First-principles data

Formula & Symmetry & System & Functional & Result \\
\hline
CdSn$_{2}$O$_{3}$ & C2/m & - & DFT (PBEsol) & average electron effective mass 0.43 m₀ \\
W2S3Se & - & sheet, -2% biaxial strain in its plane & GFN1-xTB (tight binding) & directionally averaged hole effective mass (harmonic mean) 0.749 m₀; strain energy 10.53 meV per atom; avg. in-plane σ$_{2D}$ (tension > 0) -2.925 N/m \\